DFT results

oxygen vacancy, low-density amorphous InGaZnO4, 4.75 g/cc, structure 1, 168 atoms per cell; DD-PBE0 + transition-state theory with r2SCAN prefactors (remark: a learned potential made the glass; not checked against measurements); activation energy of the defect's diffusivity (charge +2, 100 to 400 °C): 1.59 eV; log10 of the diffusivity's Arrhenius prefactor in cm²/s (charge +2, 100 to 400 °C): -1.6